{"compound": "SrCaAu2Zn", "space_group": "Imm2", "system": "-1% uniaxial strain along [001]", "method": "HSE", "lowest optical phonon frequency at Γ (imaginary shown as negative) [cm⁻¹]": 53.60}
{"compound": "LaZrAs2", "space_group": "R-3m", "method": "r2SCAN+rVV10", "density of electronic states g(E) within roughly 0.2 eV on either side of the Fermi level [states/eV per atom]": 0.425, "average band velocity magnitude at EF [10⁵ m/s]": 5.721, "polarization-averaged intraband plasma energy [eV]": 4.273, "basal-plane Drude plasma energy ħω_p [eV]": 4.350, "free-carrier plasma energy in the c direction [eV]": 4.114, "orientation-averaged ρλ product [10⁻¹⁶ Ω m²]": 17.52}
{"compound": "Mg2Si2Bi3Sb", "space_group": "C2", "method": "r²SCAN", "remark": "without LO-TO splitting", "maximum zone-center phonon frequency (no LO-TO splitting) [cm⁻¹]": 317}
{"compound": "TaMoCuPt", "space_group": "Pmmm", "method": "r2SCAN+SOC", "theoretical energy band gap [eV]": 0.00}
{"compound": "RbAu3Te2", "space_group": "P-3m1", "method": "optPBE-vdW", "remark": "doubtful: it relaxed to a cell whose proportions differ from the given one's by over 8%", "bulk modulus K [GPa]": 13}
{"compound": "CsTlAg2Br3Cl", "space_group": "P1", "method": "SOGGA", "conduction-band effective mass [mₑ]": 1.98}
{"compound": "MgScZr", "space_group": "P3m1", "method": "PBEsol+SOC", "density of electronic states g(E) within roughly 0.2 eV on either side of the Fermi level [states/eV per atom]": 1.147}
{"compound": "hexagonal yttrium disilicide", "system": "uniaxially strained by -0.8% along [0001]", "method": "r²SCAN", "density of electronic states g(E) within roughly 0.2 eV on either side of the Fermi level [states/eV per atom]": 0.554, "average band velocity magnitude at EF [10⁵ m/s]": 7.376, "strain energy per atom [meV/atom]": 0.507, "uniaxial stress σ (positive in tension) [GPa]": -0.985}
{"compound": "CdHg2Zn2Te5", "space_group": "R3m", "method": "PET-OMAD-S (machine-learned potential)", "polycrystalline shear modulus in the Voigt-Reuss-Hill approximation [GPa]": 14.84, "Young's modulus (Voigt–Reuss–Hill average) [GPa]": 39.90, "elastic stiffness coefficient c11 [GPa]": 61.64, "elastic stiffness coefficient c12 [GPa]": 33.96, "elastic stiffness coefficient c13 [GPa]": 29.08, "elastic stiffness coefficient c33 [GPa]": 78.69}
{"compound": "PdCu4As", "space_group": "F-43m", "method": "PET-OMAD-S (machine-learned potential)", "cell volume per atom [Å3/atom]": 13.0}
{"compound": "In2Al2As3Sb", "space_group": "R3m", "system": "+3% uniaxial strain along [1-100], other dimensions held", "method": "rev-vdW-DF2", "strain energy per atom [meV/atom]": 6.387, "uniaxial stress σ (positive in tension) [GPa]": 2.483}
{"compound": "CaO (calcium oxide)", "space_group": "P6_3/mmc", "method": "PET-OMAD-S (machine-learned potential)", "elastic stiffness coefficient c44 [GPa]": 43.25, "Poisson's ratio from the Hill-averaged bulk and shear moduli": 0.248, "longitudinal wave speed cL in a polycrystal [km s⁻¹]": 7.601, "transverse wave speed cT in a polycrystalline solid [km s⁻¹]": 4.401, "θD from the mean sound velocity [K]": 611.0, "expt.": "CaO (Fm-3m): Poisson's ratio 0.22 (polycrystal, 273 K), transverse speed of sound 4.905 km/s (300 K, isotropic average from elastic moduli); CaO (rock salt, Fm-3m): longitudinal speed of sound 8.12 km/s (polycrystal), Debye temperature 674.9 K (single crystal, 298 K, from elastic constants, Hill average from single-crystal constants)"}
{"compound": "HfZrTa4", "space_group": "F-43m", "method": "r2SCAN+rVV10+SOC", "density of electronic states g(E) within roughly 0.2 eV on either side of the Fermi level [states/eV per atom]": 1.984}
{"compound": "TiTaW2", "space_group": "F-43m", "method": "PET-OMat-S (machine-learned potential)", "polycrystalline shear modulus in the Voigt-Reuss-Hill approximation [GPa]": 36.97, "Young's modulus (Voigt–Reuss–Hill average) [GPa]": 104.8, "elastic stiffness coefficient c11 [GPa]": 267.6, "elastic stiffness coefficient c12 [GPa]": 181.6, "elastic stiffness coefficient c44 [GPa]": 33.42, "Poisson's ratio from the Hill-averaged bulk and shear moduli": 0.417}
{"compound": "Hf2Al", "space_group": "I4/mcm", "method": "GGA-PBEsol", "theoretical energy band gap [eV]": 0.00}
{"compound": "TiRuNiZn", "space_group": "Pmmm", "method": "PET-OMat-S (machine-learned potential)", "remark": "without LO-TO splitting", "maximum zone-center phonon frequency (no LO-TO splitting) [cm⁻¹]": 265}
{"compound": "chalcopyrite MgSnP2", "system": "uniaxially strained by +2.4% along [110]", "method": "r²SCAN", "total (electronic + ionic) dielectric constant": 10.8}
{"compound": "B3AlAsSb3", "space_group": "P3m1", "method": "HSE", "density of electronic states g(E) within roughly 0.2 eV on either side of the Fermi level [states/eV per atom]": 0.110, "polycrystalline shear modulus in the Voigt-Reuss-Hill approximation [GPa]": 59.54, "Young's modulus (Voigt–Reuss–Hill average) [GPa]": 146.3, "elastic stiffness coefficient c11 [GPa]": 162.3, "elastic stiffness coefficient c12 [GPa]": 47.91, "elastic stiffness coefficient c13 [GPa]": 37.74}
{"compound": "PbGeSe2", "space_group": "P4/nmm", "system": "on the lattice of PbSnSe2", "method": "HSEsol", "theoretical smallest direct gap [eV]": 0.725}
{"compound": "Fe4Cu5", "space_group": "I4/mmm", "method": "GGA-PBEsol", "cell volume per atom [Å3/atom]": 11.3}
{"compound": "CsKTe", "space_group": "P4/nmm", "method": "PET-OMAD-S+D3(BJ) (machine-learned potential)", "cell volume per atom [Å3/atom]": 42.1}
{"compound": "LuScB2O6", "space_group": "R-3", "system": "uniaxially strained by -1% along [0001]", "method": "GGA-PBEsol", "lowest optical phonon frequency at Γ (imaginary shown as negative) [cm⁻¹]": 125.2}
{"compound": "Fr3CsBr4F4", "space_group": "Amm2", "method": "r2SCAN+SOC", "remark": "doubtful: it includes the strain energy of another functional's geometry", "ΔEf [eV atom⁻¹]": -1.99}
{"compound": "Ga7P2As4Sb", "space_group": "R3m", "method": "MACE-MPA-0 (machine-learned potential)", "remark": "without LO-TO splitting", "maximum zone-center phonon frequency (no LO-TO splitting) [cm⁻¹]": 349}